Calculated properties

Cd2Mg2SeTe3 (P3m1), +1.5% shear strain between [1-100] and [11-20] / DFT (PBEsol) / computed band gap E_g: 1.13 eV
monoclinic Ge₅SSeTe₃ (Cm), +2% equibiaxial strain in (001), other strain components zero / DFT-LDA / computed band gap E_g: 0.43 eV
MgSnSe2 (P-3m1) / r2SCAN meta-GGA / computed band gap E_g: 0.45 eV
pyrochlore Lu₂V₂O₇, ε_[110] = -1.2%, uniaxial / r2SCAN+D3(BJ) / computed band gap E_g: 0.00 eV
monoclinic C₂H₃AgClN (P2₁/m), P = 1.5 GPa / DD-RSH-CAM / computed band gap E_g: 5.88 eV
rock-salt ScN (Fm-3m), +3% biaxial strain in the (110) plane / HSE06 hybrid DFT / computed band gap E_g: 0.82 eV [measured: unstrained ScN (Fm-3m): band gap = 0.9 eV]
MgCd2Hg2Se5 (I-4m2) / HSE06 hybrid DFT / computed band gap E_g: 0.98 eV
cubic Cs₂KAlCl₆ (Fm3̄m) / RS-DDH / computed band gap E_g: 7.88 eV
CsAcSeS (P2/m) / DFT (PBEsol) / computed band gap E_g: 2.28 eV
tetragonal B₄P₂AsSb (P4̄m2), ε_[001] = -1.5%, uniaxial / HSE06 hybrid DFT / computed band gap E_g: 1.27 eV
monoclinic VH₄O₂BrCl (Cm) / RS-DDH (remark: not the ground state) / computed band gap E_g: 4.75 eV
tetragonal MgZnO₂ (I4₁/amd), lattice fixed to that of MgNiO₂ / HSE06 hybrid DFT / computed band gap E_g: 4.03 eV [measured: Mg0.5Zn0.5O (alloy): band gap = 4.5 eV (film, metastable solid solution)]
cubic ScZrCo₄ (F4̄3m) / r2SCAN meta-GGA / computed band gap E_g: 0.00 eV
cubic Ti₆AuPd (Pm3̄) / r2SCAN meta-GGA / computed band gap E_g: 0.00 eV
MgHg2Te3 (Cmc21) / HSE06 hybrid DFT / computed band gap E_g: 1.07 eV
gurimite (Ba₃V₂O₈) / revPBE0 / computed band gap E_g: 6.28 eV [measured: optical gap = 4.0 eV (rhombohedral, fundamental absorption boundary, optical absorption)]